Q: What does PBEsol+DMFT give for tetragonal ordered Ba<sub>0.5</sub>Sr<sub>1.5</sub>CaTcO<sub>6</sub> [P-4]?
A: The largest screened d-shell local moment in the paramagnetic phase is 0.718 μ_B, the largest instantaneous d-shell moment m<sub>inst</sub> is 1.752 μ_B and the quasi-particle mass in units of the bare band mass is 1.649.

Task: estimate the PBEsol+DMFT result for the (110) surface plane of cubic MoMnFeGa intermetallic [F-43m] (8.2 Å thick layer).
Answer: largest screened d-shell local moment in the paramagnetic phase 2.769 μ_B and largest instantaneous d-shell moment m<sub>inst</sub> 3.142 μ_B

Q: What does PBEsol+DMFT give for the (10-10) surface of Sc2FeCo3 [P63/mmc] (4.2 Å film)?
A: The largest screened d-shell local moment in the paramagnetic phase is 1.639 μ_B and the largest instantaneous d-shell moment m<sub>inst</sub> is 2.256 μ_B.

Q: What does PBEsol+DMFT give for Cr<sub>Ti</sub> (next to 10 Pd and 4 Ti) in tetragonal Ti<sub>3</sub>Pd<sub>5</sub> intermetallic [P4/mmm] (1 out of 12)?
A: The largest screened d-shell local moment in the paramagnetic phase is 4.045 μ_B and the largest instantaneous d-shell moment m<sub>inst</sub> is 4.184 μ_B.

Q: What does PBEsol+DMFT give for neutral V<sub>Co</sub> in tetragonal CoNi<sub>2</sub>Zn intermetallic [I4/mmm] (32 atoms/cell)?
A: The largest screened d-shell local moment in the paramagnetic phase is 1.336 μ_B and the largest instantaneous d-shell moment m<sub>inst</sub> is 1.715 μ_B.

Q: What does PBEsol+DMFT give for the (110) surface plane of cubic MgRh<sub>2</sub>In intermetallic [Fm-3m] (4.4 Å thick layer)?
A: The largest screened d-shell local moment in the paramagnetic phase is 0.144 μ_B, the largest instantaneous d-shell moment m<sub>inst</sub> is 1.104 μ_B and the quasi-particle mass in units of the bare band mass is 1.260.

Task: estimate the PBEsol+DMFT result for Zn<sub>Al</sub> (next to 8 Al and 3 Mn) in rhombohedral Mn<sub>5</sub>Al<sub>8</sub> intermetallic [R3m] (1 out of 16).
Answer: largest screened d-shell local moment in the paramagnetic phase 1.154 μ_B and largest instantaneous d-shell moment m<sub>inst</sub> 2.252 μ_B

Q: What does PBEsol+DMFT give for Ir<sub>Co</sub> in cubic ZrCo<sub>4</sub>Au intermetallic [F-43m] (1 out of 16)?
A: The largest screened d-shell local moment in the paramagnetic phase is 0.748 μ_B and the largest instantaneous d-shell moment m<sub>inst</sub> is 1.576 μ_B.